DFT results

- LiSr6Lu17O32 [Pm]: DFT-HSE06 theoretical density 8.68 g/cm^3, energy relative to competing phases 38 meV atom⁻¹